1. tetragonal SrRu2GeAs (I4mm), (100) surface, t_film = 8.5 Å: MS-PBEl (remark: doubtful: it includes the strain energy of another functional's geometry) surface formation energy 1.59 J m⁻²
2. Pd3Pb2Se2 (R-3m), Sb substituting for Pb (6-fold site), 1 in 8: LDA DOS within ~0.4 eV of EF 0.369 states/eV per atom
3. TaWS2Se2, substitutional arsenic impurity at the selenium site (As_Se) (next to 1 Ta and 2 W) in a sheet, 1 in every 12 substituted: r2SCAN+SOC (remark: doubtful: it includes the strain energy of another functional's geometry) substitution energy 1.67 eV
4. rhombohedral CaPdAgZn (R3m): PET-OMAD-S (machine-learned potential) K0 53 GPa
5. cubic MgScRhPt (F-43m), (110) surface, t_film = 4.5 Å: GGA-PBEsol surface formation energy 1.53 J m⁻²
6. orthorhombic NiGaAlO4 (Imma), neutral missing oxygen atom (V_O) (next to 1 Al, 1 Ga and 2 Ni), periodic cell with 28 atoms: DD-RSH-CAM (remark: not the ground state) theoretical widest gap in the density of states around EF 3.418 eV, theoretical HOMO-LUMO energy gap ΔEHL 3.418 eV, total spin moment per cell 8 Bohr magnetons, largest single-site spin moment (m_max) 1.831 Bohr magnetons
7. rocksalt InAs: GGA-PBEsol (remark: doubtful) DOS within ~0.4 eV of EF 0.550 states/eV per atom
8. trigonal Sn5Ge3Si4 (P3m1), substitutional antimony impurity at the germanium site (Sb_Ge) (site 1 of 3), 1 in every 9 substituted: r²SCAN lattice parameter along the a axis 4.210 angstrom, unit-cell edge length c 21.12 angstrom, average of the 4 shortest interatomic distances from the doping site 2.760 angstrom, ΔV/V (per-atom volumes) 1.648 %
9. monoclinic In4Al3Sb7 (Cm), substitutional tin impurity at the antimony site (Sn_Sb) (site 5 of 7), 1 in every 21 substituted: HSE06 (remark: doubtful: the k-mesh, or the interpolation on it, may be too coarse) theoretical widest gap in the density of states around EF 0.865 eV
10. SrCaCu2P2 (P-3m1), neutral Ca-on-Cu antisite, 24-atom cell, from the pure elements: PET-OMat-S (machine-learned potential) energy of formation 1.46 eV
11. trigonal Zr2S3 (P-31c), substitutional titanium impurity at the zirconium site (Ti_Zr) (site 2 of 3), 1 in every 16 substituted: GGA-PBEsol substitution energy 0.30 eV
12. monoclinic Cd2HgZn2S5 (Cm): r²SCAN theoretical band gap 1.36 eV
13. rhombohedral PbSnSe2 (R-3m), (11-20) surface, t_film = 8.5 Å: r2SCAN+SOC (remark: doubtful: it includes the strain energy of another functional's geometry) surface formation energy 0.21 J m⁻²
14. cubic MnRuNiGa (F-43m): MACE-MPA-0 (machine-learned potential) K0 179 GPa
15. tetragonal Ni5GeSi (P4/mmm), substitutional bismuth impurity at the germanium site (Bi_Ge), 1 in every 4 substituted: r2SCAN+SOC (remark: doubtful: it includes the strain energy of another functional's geometry) substitution energy 2.10 eV
16. TiMo3Se8 (P-6m2), I substituting for Se (site 2 of 4), 1 in 24: rVV10 substitution energy 1.05 eV
17. Cd2SnSe4 (I-4): LDA theoretical widest gap in the density of states around EF 0.556 eV, theoretical HOMO-LUMO energy gap ΔEHL 0.556 eV
18. gamma-Si3N4 (Fd-3m), Nb substituting for Si (6-fold site), 4.17% Nb: sX-LDA theoretical HOMO-LUMO energy gap ΔEHL 1.996 eV, total spin moment per cell 1 Bohr magnetons, largest single-site spin moment (m_max) 0.769 Bohr magnetons
19. tetragonal YAu2Al2 (I4/mmm), (100) surface, t_film = 8.2 Å: r²SCAN (remark: doubtful) DOS within ~0.2 eV of EF 0.497 states/eV per atom
20. rhombohedral RuPt (R-3m), (10-11) surface, t_film = 4.7 Å: HSE06 theoretical band gap 0.00 eV
21. CrCuAl2 (P4/mmm), neutral Cr vacancy, 32-atom cell, from the pure elements: r²SCAN energy of formation 0.21 eV
22. rhombohedral Pt2BiSe3 (R-3m), neutral missing bismuth atom (V_Bi), periodic cell with 48 atoms: LDA DOS within ~0.4 eV of EF 0.407 states/eV per atom
23. tetragonal RbMnSe2 (I-4m2), (100) surface, t_film = 3.9 Å: r²SCAN DOS within ~0.2 eV of EF 0.319 states/eV per atom, degree of spin polarisation around EF 99.41 %, largest single-site spin moment (m_max) 3.903 Bohr magnetons
24. Ru2Rh2Co (Immm): r²SCAN DOS within ~0.4 eV of EF 1.052 states/eV per atom, degree of spin polarisation around EF -6.29 %, largest single-site spin moment (m_max) 1.604 Bohr magnetons
25. orthorhombic La5Ga2 (Ibam), (100) surface, t_film = 7.9 Å: HSE12s (remark: doubtful: it includes the strain energy of another functional's geometry) surface formation energy 0.95 J m⁻²
26. Zr3N2 (R-3c), neutral N vacancy, 30-atom cell: GGA-PBEsol DOS within ~0.4 eV of EF 0.562 states/eV per atom
27. tetragonal ScTi2PtN (I4/mcm), (100) surface, t_film = 8.5 Å: GGA-PBEsol E_vac − EF 3.07 eV
28. tetrataenite (NiFe), (110) surface, t_film = 8.7 Å: GGA-PBEsol surface formation energy 2.77 J m⁻²
29. orthorhombic Pt5Zn6 (Immm), neutral platinum-on-zinc antisite defect (Pt_Zn) (12-fold site), in the zinc-rich limit, using a cell of 33 atoms: r²SCAN energy of formation 2.42 eV
30. cubic Cs2NbI6 (Fm-3m): PET-OMAD-S (machine-learned potential) formation energy per atom -1.13 eV per atom
31. CoNi2Cu2Al5 (P4mm), (110) surface, 8.2 Å film: r²SCAN total magnetic moment per atom 0.09 Bohr magnetons per atom
32. CdZn3S3Se (P3m1), neutral O interstitial, 32-atom cell, from the pure elements: LDA (remark: doubtful: it includes the strain energy of another functional's geometry) energy of formation -0.75 eV